Simulation summary

With PET-OMat-S (machine-learned potential), we obtain for AuGaS2 (P-3m1) a ΔH_f of -0.07 eV per atom. With MACE-MPA-0 (machine-learned potential), we obtain for HgSn2ZnO4 (P4/nmm) (remark: doubtful: it includes the strain energy of another functional's geometry) a ΔH_f of -1.06 eV per atom.